Compound; System; Method; Result
the gas-phase oxidative addition MoI4 + CH4 → MoH(CH3)I4; -; ωB97X-D3(BJ); "C–H distance in the product (broken bond) 2.06 Å; Mayer bond index for the cleaved C-H bond in the product 0.00; Mo–C internuclear separation for the product's new bond 2.16 Å; Mo-C Mayer BO (bond formed, product) 1.05; Mo–H internuclear separation for the product's new bond 1.62 Å; Mo-H Mayer BO (bond formed, product) 0.80"
the reactant complex of the gas-phase abstraction Ir(Me-amd)(CO)2 + OH → Ir(CH3NC(CH3)NCH2)(CO)2 + H2O; "doublet; Me-amd: N,N'-dimethylacetamidinate"; ωB97X-D3(BJ); "length of the C–H bond that is cleaved in the reaction 1.10 Å; C–H Mayer BO (bond cleaved in the reaction) 0.95; separation of the oxygen and hydrogen atoms between which the reaction forms a bond 2.92 Å; bond order (Mayer) of the O–H bond formed on going from reactants to products 0.00"
gas-phase abstraction reaction of O atoms with B(CH₃)₃ to give B(CH₂)(CH₃)₂ and OH; -; ωB97X-D3(BJ); "reacting C-H bond length in reactant 1 1.11 Å; first-reactant Mayer bond order for the C–H bond that undergoes reaction 0.91; partial charge on the reacting carbon atom of the first reactant (Hirshfeld) -0.22 e"
gas-phase abstraction pathway from Pt(CH₃)₂(CO)₂ + NH₂ to Pt(CH₂)(CH₃)(CO)₂ + NH₃; -; ωB97X-D3(BJ); "reacting C-H bond length in reactant 1 1.10 Å; first-reactant Mayer bond order for the C–H bond that undergoes reaction 0.95; first reactant's Hirshfeld charge on platinum 0.27 e; partial charge on the reacting carbon atom of the first reactant (Hirshfeld) -0.26 e"